Formula & Symmetry & Case & Method & Remark & Result & experimental value \\
\hline
Ca2V2O7 & C2/m & - & optB88-vdW & doubtful & mean electron effective mass 1.98 m_e & - \\
AsB$_{2}$N & P-4m2, no. 115 & +1.6% [001] uniaxial strain & r²SCAN & - & lowest optical phonon at the zone centre (negative if imaginary) 328.1 cm⁻¹ & - \\
Rh3Cu & P4/mmm & on the lattice of Ag3Cu & r²SCAN & - & mean distance to the nearest neighbour 2.782 Å; mean distance from the Rh site to its 12 nearest neighbours 2.813 Å & - \\
C$_{2}$GeTi$_{3}$ & P6$_{3}$/mmc, no. 194 & (0001) biaxial strain, ε$_{∥}$ = +1.6%, ε$_{⊥}$ = 0 & SevenNet-l3i5 (machine-learned potential) & - & energy relative to the unstrained cell 7.810 meV/atom; mean in-plane stress, positive in tension 6.079 GPa & - \\
K5PS & P4/mmm & - & SCAN & - & calculated band gap 1.0 eV & - \\
NbVO5 & P4/nmm & at 9 GPa & r²SCAN & - & volume 12 Å³/atom & - \\
indium(II) sulfide & Fm-3m, no. 225 & - & optB88-vdW & - & formation energy -0.6 eV/atom & InS (Pnnm): formation enthalpy -138.1 kJ/mol (298.15 K) \\
BaGaAlSe4 & P4/nbm & +1.5% biaxial strain in the (001) plane & optPBE-vdW & - & energy relative to the unstrained cell 2.219 meV/atom; mean in-plane stress, positive in tension 0.787 GPa & - \\
GaPbIO6 & P312 & - & PBEsol & without LO-TO splitting & highest zone-center phonon frequency 665 cm-1 & - \\
Al$_{5}$As$_{4}$Ga$_{3}$Sb$_{4}$ & R3m, no. 160 & - & r2SCAN+D3(BJ) & doubtful: it includes the strain energy of another functional's geometry & formation energy -0.3 eV/atom & - \\
TiAu5 & Cmmm & at 15 GPa & HSEsol & - & calculated band gap 0.0 eV & - \\
CdMgS$_{2}$ & R3m, no. 160 & - & PBEsol+D3(BJ) & - & volume 23 Å³/atom & - \\